DFT results

We ran r2SCAN+U on double perovskite La<sub>2</sub>NiPtO<sub>6</sub> (temperature: 300 K) and found that its lattice thermal conductivity along the a axis is 5.0 W/(m·K), its κ<sub>ph</sub> ∥ b is 4.1 W/(m·K) and its κ<sub>lat</sub> (c axis) is 5.0 W/(m·K).